| Crystal | Functional | Result |
|---|---|---|
| P hopping along Si³⁺-O-Si⁴⁺ at a thick Si(001)/SiO2 interface, model D (across 22: Si-O-Si 152°) at +0.5% strain | HSE06 (CP2K, on a learned potential's structure) | E_form vs. the atom in crystalline Si 2.48 eV; energy difference for the hop (final minus initial) 0.325 eV |
| O hopping along Si²⁺-BH(for O)-Ge(for Si⁴⁺) at a Si(110)/SiO2 interface, model D (across 26: Si-O-Si 156°) | PET-MAD (a learned potential) | E_form vs. the atom in crystalline Si -1.60 eV; energy difference for the hop (final minus initial) 1.06 eV |
| P hopping along Si²⁺-O-Sn(for Si³⁺) at a Si(110)/SiO2 interface, model A (across 30: Si-O-Si 151°) at +5.0% strain | HSE06 | E_form vs. the atom in crystalline Si 3.16 eV; energy difference for the hop (final minus initial) -1.06 eV |
| Si hopping along Si²⁺-S(for O)-Si⁴⁺ at a Si(001)/SiO2 interface, model A (across 19: Si-O-Si 144°) | r²SCAN (CP2K, on a learned potential's structure, mesh: 2) | E_form vs. the atom in crystalline Si 3.75 eV; energy difference for the hop (final minus initial) 0.215 eV |
| O-Si(IV)-O hopping route for lead at the Si(110)/SiO2 boundary strained to +4.0% (structure A, around site #8, 129° and 153° Si-O-Si angles) | PET-MAD (a learned potential) | E_form vs. the atom in crystalline Si 2.00 eV; energy difference for the hop (final minus initial) -0.751 eV |
| B hopping along Si³⁺-O-Si³⁺ at a Si(110)/SiO2 interface, model E (across 21: Si-O-Si 139°) | HSE06 (VASP, on a learned potential's structure, mesh: 4) | E_form vs. the atom in crystalline Si 3.09 eV; energy difference for the hop (final minus initial) -0.167 eV |
| Si hopping along Si³⁺-Si³⁺-O at a Si(001)/SiO2 interface, model B (entry 3: Si-Si 2.26 Å, Si-O-Si 128°) | r²SCAN (CP2K, on a learned potential's structure) | E_form vs. the atom in crystalline Si 4.40 eV; migration barrier 1.89 eV |
| O-to-O hopping of nitrogen across Si⁴⁺ in glassy SiO2 (model A, around site 144, ∠SiOSi = 174° and 131°) | PET-MAD (a learned potential) | E_form vs. the atom in crystalline Si 4.26 eV; energy difference for the hop (final minus initial) -0.141 eV |